Compound  Symmetry  Theory  Energy of mixing from Pb2SnSTe2 and Pb2SnSSe2 in the P3m1 structure [meV/atom]
Pb4Sn2S2TeSe3  Cm  DFT-PBEsol  7.961